DFT results

In1 Ni2 Y1 (space group Pmma) by r²SCAN → crystallographic density D$_{x}$ 7.56 g cm⁻³, cohesive energy 4.42 eV per atom, density of states at the Fermi energy 0.69 per eV per atom
PbCuO(OH)5 (space group P1) by r²SCAN+rVV10 → crystallographic density D$_{x}$ 5.51 g cm⁻³, energy relative to competing phases 68 meV per atom, cohesive energy 3.68 eV per atom
Br1 Cl5 Pd3 (space group P-1) by r²SCAN+rVV10 → crystallographic density D$_{x}$ 4.57 g cm⁻³, energy relative to competing phases 29 meV per atom, cohesive energy 3.01 eV per atom
CsBaPS4 (space group P21/m) by GGA-PBE → crystallographic density D$_{x}$ 3.18 g cm⁻³, energy relative to competing phases -63 meV per atom, cohesive energy 3.86 eV per atom
ZrHg (space group P4/mmm) by r²SCAN → crystallographic density D$_{x}$ 11.35 g cm⁻³, density of states at the Fermi energy 0.61 per eV per atom
Ba1 Fe2 O4 (space group I-4) by r²SCAN+U → crystallographic density D$_{x}$ 4.30 g cm⁻³, energy relative to competing phases 57 meV per atom [experiment: Ba1 Fe2 O4 (hexagonal, P63/mmc): density = 4.78 g/cm³ (298 K, X-ray)]
Cu1 Mg2 Ni3 O6 (space group Cm) by r²SCAN → crystallographic density D$_{x}$ 5.81 g cm⁻³, energy relative to competing phases 44 meV per atom, cohesive energy 4.86 eV per atom, density of states at the Fermi energy 0.20 per eV per atom
In1 Mn2 O4 (space group Imma) by r²SCAN+rVV10 → crystallographic density D$_{x}$ 5.73 g cm⁻³, cohesive energy 4.96 eV per atom
O2 Si1 (space group I4/m) by r²SCAN → crystallographic density D$_{x}$ 3.54 g cm⁻³, energy relative to competing phases 211 meV per atom, cohesive energy 6.26 eV per atom [experiment: O2 Si1 (hexagonal quartz-like): density = 2.65 g/cm³; O2 Si1 (phase not stated): cohesive energy = 1864.9 kJ/mol (enthalpy of atomisation at 298 K)]
Mn1 Rh1 Te1 (space group F-43m) by GGA-PBE → crystallographic density D$_{x}$ 8.14 g cm⁻³, energy relative to competing phases 91 meV per atom, cohesive energy 4.22 eV per atom, density of states at the Fermi energy 0.50 per eV per atom
V3Mo2F12 (space group P-31m) by r²SCAN+U → crystallographic density D$_{x}$ 3.79 g cm⁻³, energy relative to competing phases 169 meV per atom
Cs5MnO4 (space group P-1) by r²SCAN → crystallographic density D$_{x}$ 4.68 g cm⁻³, cohesive energy 3.24 eV per atom